Simulation summary

1. C interstitial near the SiO2/4H-SiC(1-100) interface, 1.1 Å into the amorphous SiO2 from interface 1, bonded to 1 C + 1 O at charge +2, bonded to 1 O + 2 Si at charge -2: HSE06 (remark: one site in one model; one charge is only metastable; includes a wider rearrangement of the stack; the defect moves or rebonds away from this site; this method missed its lab check; includes rebonding) E_opt(-2 → -1) above EV of 4H-SiC 2.16 eV, Franck-Condon shift in the final state of the -2 → -1 charge transition 1.33 eV, ΔQ between the relaxed geometries of charge states -1 and -2 8.7 amu^½ Å